Calculated properties

With r²SCAN, we obtain for Y4IrTe (space group Pnma) a G-modulus of 31 GPa and a Young's modulus of 80 GPa.